When CuP$_2$ (copper diphosphide) (space group P2$_1$/c) is calculated with RPBE//rev-vdW-DF2 (remark: not checked against measurements), the harmonic free energy of formation at 200 °C (from solid Cu and black phosphorus) is -0.136 eV/atom, the harmonic free energy of formation at 300 °C (from solid Cu and black phosphorus) is -0.135 eV/atom and the harmonic free energy of formation at 400 °C (from solid Cu and black phosphorus) is -0.135 eV/atom.
We ran optB88-vdW//rev-vdW-DF2 on the Mo-Al compound Mo$_5$Al$_{22}$ (space group Fdd2) (remark: not checked against measurements) and found that its harmonic free energy of formation at 200 °C is -0.230 eV/atom, its harmonic free energy of formation at 300 °C is -0.225 eV/atom and its harmonic free energy of formation at 400 °C is -0.220 eV/atom.
We ran rev-vdW-DF2 on B13 N2 (space group R$\bar{3}$m) (remark: not checked against measurements; has imaginary modes; its phonons are doubtful) and found that its harmonic free energy of formation at 200 °C (from α-boron and N2 gas at 1 bar) is -0.177 eV/atom, its harmonic free energy of formation at 300 °C (from α-boron and N2 gas at 1 bar) is -0.167 eV/atom and its harmonic free energy of formation at 400 °C (from α-boron and N2 gas at 1 bar) is -0.157 eV/atom.
We ran optB88-vdW//rev-vdW-DF2 on WCl$_5$ (tungsten pentachloride) (space group C2/m) (remark: not checked against measurements; open d shells are described poorly without a U) and found that its harmonic free energy of formation at 200 °C (from solid W and Cl2 gas at 1 bar) is -0.771 eV/atom, its harmonic free energy of formation at 300 °C (from solid W and Cl2 gas at 1 bar) is -0.709 eV/atom and its harmonic free energy of formation at 400 °C (from solid W and Cl2 gas at 1 bar) is -0.648 eV/atom.
When the Mo-Al compound MoAl$_5$ (space group P6$_3$22) is calculated with rev-vdW-DF2 (remark: not checked against measurements), the harmonic free energy of formation at 200 °C is -0.207 eV/atom, the harmonic free energy of formation at 300 °C is -0.202 eV/atom and the harmonic free energy of formation at 400 °C is -0.197 eV/atom.
When the Sc-Zn compound ScZn$_2$ (space group P6$_3$/mmc) is calculated with RPBE//rev-vdW-DF2 (remark: not checked against measurements), the harmonic free energy of formation at 200 °C is -0.312 eV/atom, the harmonic free energy of formation at 300 °C is -0.308 eV/atom and the harmonic free energy of formation at 400 °C is -0.305 eV/atom.
We ran r2SCAN+rVV10//rev-vdW-DF2 on orthorhombic tungsten dioxide (space group Pnma) (remark: not checked against measurements) and found that its harmonic free energy of formation at 200 °C (from solid W and O2 gas at 1 bar) is -1.827 eV/atom, its harmonic free energy of formation at 300 °C (from solid W and O2 gas at 1 bar) is -1.763 eV/atom and its harmonic free energy of formation at 400 °C (from solid W and O2 gas at 1 bar) is -1.700 eV/atom.
When hafnium silicide (Hf$_3$Si$_2$) (space group P4/mbm) is calculated with RPBE//rev-vdW-DF2 (remark: not checked against measurements), the harmonic free energy of formation at 200 °C is -0.756 eV/atom, the harmonic free energy of formation at 300 °C is -0.752 eV/atom and the harmonic free energy of formation at 400 °C is -0.748 eV/atom.
When hexagonal palladium silicide is calculated with rev-vdW-DF2 (remark: not checked against measurements; counts from a falsely ferromagnetic state of an element), the harmonic free energy of formation at 200 °C is -0.686 eV/atom, the harmonic free energy of formation at 300 °C is -0.690 eV/atom and the harmonic free energy of formation at 400 °C is -0.693 eV/atom.
We ran optB88-vdW//rev-vdW-DF2 on Pd15P2 (space group R-3) (remark: not checked against measurements; counts from a falsely ferromagnetic state of an element) and found that its harmonic free energy of formation at 200 °C (from solid Pd and black phosphorus) is -0.242 eV/atom, its harmonic free energy of formation at 300 °C (from solid Pd and black phosphorus) is -0.244 eV/atom and its harmonic free energy of formation at 400 °C (from solid Pd and black phosphorus) is -0.246 eV/atom.
When the Sc-Al compound Sc$_2$Al (space group P6$_3$/mmc) is calculated with optB88-vdW//rev-vdW-DF2 (remark: not checked against measurements), the harmonic free energy of formation at 200 °C is -0.375 eV/atom, the harmonic free energy of formation at 300 °C is -0.374 eV/atom and the harmonic free energy of formation at 400 °C is -0.373 eV/atom.
We ran optB88-vdW//rev-vdW-DF2 on CrB-type ZrAl (space group Cmcm) (remark: not checked against measurements) and found that its harmonic free energy of formation at 200 °C is -0.449 eV/atom, its harmonic free energy of formation at 300 °C is -0.444 eV/atom and its harmonic free energy of formation at 400 °C is -0.439 eV/atom.
We ran optB88-vdW//rev-vdW-DF2 on niobium chloride (Nb$_3$Cl$_7$) (space group Cmce) (remark: not checked against measurements) and found that its harmonic free energy of formation at 200 °C (from solid Nb and Cl2 gas at 1 bar) is -1.214 eV/atom, its harmonic free energy of formation at 300 °C (from solid Nb and Cl2 gas at 1 bar) is -1.155 eV/atom and its harmonic free energy of formation at 400 °C (from solid Nb and Cl2 gas at 1 bar) is -1.096 eV/atom.
We ran optB88-vdW//rev-vdW-DF2 on Pd5Al (space group Pnma) (remark: not checked against measurements; counts from a falsely ferromagnetic state of an element) and found that its harmonic free energy of formation at 200 °C is -0.460 eV/atom, its harmonic free energy of formation at 300 °C is -0.460 eV/atom and its harmonic free energy of formation at 400 °C is -0.459 eV/atom.
We ran RPBE//rev-vdW-DF2 on Zr3N4 (space group Pnma) (remark: not checked against measurements) and found that its harmonic free energy of formation at 200 °C (from solid Zr and N2 gas at 1 bar) is -1.101 eV/atom, its harmonic free energy of formation at 300 °C (from solid Zr and N2 gas at 1 bar) is -1.048 eV/atom and its harmonic free energy of formation at 400 °C (from solid Zr and N2 gas at 1 bar) is -0.995 eV/atom.
We ran rev-vdW-DF2 on the Ir-Zn compound Ir$_2$Zn$_{11}$ (space group I$\bar{4}$3m) (remark: not checked against measurements) and found that its harmonic free energy of formation at 200 °C is -0.168 eV/atom, its harmonic free energy of formation at 300 °C is -0.165 eV/atom and its harmonic free energy of formation at 400 °C is -0.162 eV/atom.
When HfBr$_4$ (hafnium tetrabromide) (space group C2/c) is calculated with RPBE//rev-vdW-DF2 (remark: not checked against measurements; has imaginary modes), the harmonic free energy of formation at 200 °C (from solid Hf and Br2 gas at 1 bar) is -1.080 eV/atom, the harmonic free energy of formation at 300 °C (from solid Hf and Br2 gas at 1 bar) is -1.019 eV/atom and the harmonic free energy of formation at 400 °C (from solid Hf and Br2 gas at 1 bar) is -0.960 eV/atom.
When RuI$_3$ (ruthenium(III) iodide) (space group Pmmn) is calculated with r2SCAN+rVV10//rev-vdW-DF2 (remark: not checked against measurements), the harmonic free energy of formation at 200 °C (from solid Ru and I2 gas at 1 bar) is -0.136 eV/atom, the harmonic free energy of formation at 300 °C (from solid Ru and I2 gas at 1 bar) is -0.077 eV/atom and the harmonic free energy of formation at 400 °C (from solid Ru and I2 gas at 1 bar) is -0.018 eV/atom.
We ran optB88-vdW//rev-vdW-DF2 on the Co-Al compound Co$_2$Al$_9$ (space group P2$_1$/c) (remark: not checked against measurements) and found that its harmonic free energy of formation at 200 °C is -0.333 eV/atom, its harmonic free energy of formation at 300 °C is -0.329 eV/atom and its harmonic free energy of formation at 400 °C is -0.325 eV/atom.
We ran optB88-vdW//rev-vdW-DF2 on TiCl$_2$ (titanium dichloride) (space group R3m) (remark: not checked against measurements) and found that its harmonic free energy of formation at 200 °C (from solid Ti and Cl2 gas at 1 bar) is -1.480 eV/atom, its harmonic free energy of formation at 300 °C (from solid Ti and Cl2 gas at 1 bar) is -1.420 eV/atom and its harmonic free energy of formation at 400 °C (from solid Ti and Cl2 gas at 1 bar) is -1.360 eV/atom.
When ruthenium silicide (Ru$_4$Si$_3$) (space group Pnma) is calculated with rev-vdW-DF2 (remark: not checked against measurements), the harmonic free energy of formation at 200 °C is -0.499 eV/atom, the harmonic free energy of formation at 300 °C is -0.501 eV/atom and the harmonic free energy of formation at 400 °C is -0.503 eV/atom.
When NiO (nickel monoxide) (space group R$\bar{3}$m) is calculated with RPBE//rev-vdW-DF2 (remark: not checked against measurements; open d shells are described poorly without a U), the harmonic free energy of formation at 200 °C (from solid Ni and O2 gas at 1 bar) is -0.305 eV/atom, the harmonic free energy of formation at 300 °C (from solid Ni and O2 gas at 1 bar) is -0.262 eV/atom and the harmonic free energy of formation at 400 °C (from solid Ni and O2 gas at 1 bar) is -0.219 eV/atom.
We ran rev-vdW-DF2 on TiZn16 (space group Cmcm) (remark: not checked against measurements) and found that its harmonic free energy of formation at 200 °C is -0.048 eV/atom, its harmonic free energy of formation at 300 °C is -0.047 eV/atom and its harmonic free energy of formation at 400 °C is -0.045 eV/atom.
We ran r2SCAN+rVV10//rev-vdW-DF2 on PtF$_5$ (platinum pentafluoride) (space group P2$_1$/c) (remark: not checked against measurements; open d shells are described poorly without a U) and found that its harmonic free energy of formation at 200 °C (from solid Pt and F2 gas at 1 bar) is -0.998 eV/atom, its harmonic free energy of formation at 300 °C (from solid Pt and F2 gas at 1 bar) is -0.933 eV/atom and its harmonic free energy of formation at 400 °C (from solid Pt and F2 gas at 1 bar) is -0.869 eV/atom.
When RuP3 (space group P-1) is calculated with r2SCAN+rVV10//rev-vdW-DF2 (remark: not checked against measurements), the harmonic free energy of formation at 200 °C (from solid Ru and black phosphorus) is -0.583 eV/atom, the harmonic free energy of formation at 300 °C (from solid Ru and black phosphorus) is -0.577 eV/atom and the harmonic free energy of formation at 400 °C (from solid Ru and black phosphorus) is -0.570 eV/atom.
When monoclinic Nb$_6$C$_5$ (space group C2/m) is calculated with r2SCAN+rVV10//rev-vdW-DF2 (remark: not checked against measurements), the harmonic free energy of formation at 200 °C is -0.721 eV/atom, the harmonic free energy of formation at 300 °C is -0.717 eV/atom and the harmonic free energy of formation at 400 °C is -0.713 eV/atom.
We ran optB88-vdW//rev-vdW-DF2 on the Rh-Al compound Rh$_4$Al$_{13}$ (space group C2/m) (remark: not checked against measurements) and found that its harmonic free energy of formation at 200 °C is -0.613 eV/atom, its harmonic free energy of formation at 300 °C is -0.611 eV/atom and its harmonic free energy of formation at 400 °C is -0.610 eV/atom.
We ran optB88-vdW//rev-vdW-DF2 on CdCl2-type nickel diiodide (remark: not checked against measurements; open d shells are described poorly without a U) and found that its harmonic free energy of formation at 200 °C (from solid Ni and I2 gas at 1 bar) is -0.190 eV/atom, its harmonic free energy of formation at 300 °C (from solid Ni and I2 gas at 1 bar) is -0.139 eV/atom and its harmonic free energy of formation at 400 °C (from solid Ni and I2 gas at 1 bar) is -0.089 eV/atom.
When rock-salt zirconium mononitride is calculated with r2SCAN+rVV10//rev-vdW-DF2 (remark: not checked against measurements), the harmonic free energy of formation at 200 °C (from solid Zr and N2 gas at 1 bar) is -1.795 eV/atom, the harmonic free energy of formation at 300 °C (from solid Zr and N2 gas at 1 bar) is -1.746 eV/atom and the harmonic free energy of formation at 400 °C (from solid Zr and N2 gas at 1 bar) is -1.699 eV/atom.
We ran rev-vdW-DF2 on tungsten oxide (W$_{17}$O$_{47}$) (space group P2/m) (remark: not checked against measurements; its phonons are doubtful; open d shells are described poorly without a U) and found that its harmonic free energy of formation at 200 °C (from solid W and O2 gas at 1 bar) is -1.940 eV/atom, its harmonic free energy of formation at 300 °C (from solid W and O2 gas at 1 bar) is -1.874 eV/atom and its harmonic free energy of formation at 400 °C (from solid W and O2 gas at 1 bar) is -1.808 eV/atom.
When Ir2P (space group Fm-3m) is calculated with RPBE//rev-vdW-DF2 (remark: not checked against measurements), the harmonic free energy of formation at 200 °C (from solid Ir and black phosphorus) is -0.390 eV/atom, the harmonic free energy of formation at 300 °C (from solid Ir and black phosphorus) is -0.389 eV/atom and the harmonic free energy of formation at 400 °C (from solid Ir and black phosphorus) is -0.388 eV/atom.
We ran r2SCAN+rVV10//rev-vdW-DF2 on tetragonal WSi2 (space group I4/mmm) (remark: not checked against measurements) and found that its harmonic free energy of formation at 200 °C is -0.323 eV/atom, its harmonic free energy of formation at 300 °C is -0.321 eV/atom and its harmonic free energy of formation at 400 °C is -0.320 eV/atom.